Calculated properties

We ran r2SCAN on lithium at an interstitial site (Li_{i}) in cubic CaF2 (lowest-energy state along the hop path) (remark: not checked against measurements) and found that its isotropic principal value of the elastic dipole (positive if it expands the crystal) (charge +1, Fermi level at the valence band top) is 2.3 eV. We ran PBEsol on Sn on Rh's site in Rh (Fm-3m) (remark: this method missed its lab check) and found that its isotropic principal value of the elastic dipole (positive if it expands the crystal) is 10.0 eV. When chlorine substituting for oxygen (Cl_{O}) in periclase (MgO) (minimum-energy configuration at every charge state) is calculated with DD-r²SCAN (remark: not checked against measurements), the isotropic principal value of the elastic dipole (positive if it expands the crystal) (charge +1, Fermi level at the valence band top) is 15.4 eV. We ran RPBE on hafnium substituting for scandium (Hf_{Sc}) in L12 Al3Sc (remark: not checked against measurements) and found that its isotropic principal value of the elastic dipole (positive if it expands the crystal) is -0.9 eV. We ran RPBE on rhodium substituting for aluminum (Rh_{Al}) in CsCl-type RuAl (remark: not checked against measurements) and found that its isotropic principal value of the elastic dipole (positive if it expands the crystal) is 2.5 eV. When a substitutional aluminum impurity (Al_{Ag}) in face-centered cubic Ag is calculated with r2SCAN (remark: the same calculation in PBEsol missed its lab check), the isotropic principal value of the elastic dipole (positive if it expands the crystal) is -1.6 eV. When tantalum substituting for aluminum (Ta_{Al}) in B2 NiAl (Pm-3m) is calculated with RPBE (remark: not checked against measurements), the isotropic principal value of the elastic dipole (positive if it expands the crystal) is 6.3 eV. When germanium substituting for titanium (Ge_{Ti}) in cubic TiC is calculated with RPBE (remark: not checked against measurements), the isotropic principal value of the elastic dipole (positive if it expands the crystal) is 1.4 eV.